Calculated properties

aluminum phosphide in #119 by PET-OMAD-S (machine-learned potential) → Hill shear modulus 42.94 GPa, polycrystalline Young's modulus (Hill) 109.9 GPa, frequency of the highest optical mode at Γ in the computed cell 432.2 cm-1, VRH Poisson's ratio 0.279, polycrystalline longitudinal sound velocity 7.721 km/s, transverse acoustic velocity v<sub>T</sub> in polycrystalline form 4.274 km/s